Computed values

Formula & Symmetry & System & Method & Remark & E_surf [J/m^2] \\
\hline
La₂Rh₂In & C2/c, no. 15 & (101) face & r²SCAN & - & 0.90 \\
La24In7GaO48 & Cm & (021) surface & r²SCAN & - & 0.81 \\
EuPd₂Al₃ & P6/mmm, no. 191 & (10-10) face & r²SCAN & - & 1.33 \\
YRhZn₂ & Cmcm, no. 63 & (112) face & r²SCAN & - & 1.28 \\
osarsite (OsAsS) & P2₁/c, no. 14 & (100) face & r²SCAN & - & 1.52 \\
Mn₆AlSi & P4/mmm, no. 123 & (001) face & r²SCAN & - & 2.06 \\
SrZrTe₃ & Pnma, no. 62 & (102) face & r²SCAN+rVV10 & - & 0.48 \\
AgMgGaTe3 & I-42d & (103) surface & r²SCAN+rVV10 & - & 0.52 \\
Sc2NiIr5B2 & P4/mbm & (310) surface, no spin & r²SCAN & - & 2.53 \\
Ti₄MnRu₃ & P4/mmm, no. 123 & (102) face & r²SCAN & - & 2.79 \\
LaCu3Al2 & Cmmm & (110) surface & r²SCAN & - & 1.31 \\
C40 NbSi₂ & P6₂22, no. 180 & (0001) face & r²SCAN & - & 2.39 \\
BaZn₂As₂ & P-3m1, no. 164 & (20-21) face & r²SCAN & - & 0.47 \\
Sr23PdNb4O32 & Cm & (010) surface & r²SCAN & - & 0.67 \\
Ti₅In₂C₃ & R-3m, no. 166 & (0001) face & r²SCAN & - & 1.80 \\
Ba₅In₄Bi₅ & P4nc, no. 104 & (102) face & r²SCAN+rVV10 & - & 0.60 \\
ScMo₂O₆ & P4₂/mnm, no. 136 & (210) face & r²SCAN & - & 0.93 \\
TiGaSi & Cmcm, no. 63 & (021) face & r²SCAN & - & 1.63 \\
MoGa₁₅Ge₄Sb₈Te₄ & P1, no. 1 & (1-20) face & r²SCAN+rVV10 & may be polar & 0.74 \\
Sc₄HfN₄ & R-3m, no. 166 & (10-17) face & DFT-LDA & - & 1.75 \\
BaPtGe₃ & I4mm, no. 107 & (100) face & r²SCAN & - & 0.77 \\
AuSb & Fm-3m, no. 225 & (100) face & r²SCAN+rVV10 & - & 0.68 \\
PbMg8Cd15S24 & P1 & (-111) surface & r²SCAN & - & 0.45 \\
CoCuSb₂ & P-3m1, no. 164 & (0001) face & r²SCAN & - & 0.90 \\